## H-passivated Si(001)-(2×1) with −1.5% biaxial in-plane strain, reaction H* + H* → H2(g) (recombinative desorption; both atoms leave one Si atom) with both atoms from the first of two neighbouring top atoms that aren't dimerised (SiH-H and SiH-H), 2.29 nm² surface cell
ωB97M-V//r²SCAN+rVV10 results
remark: not checked against measurements; includes a rearrangement after desorption
product desorption energy: -0.20 eV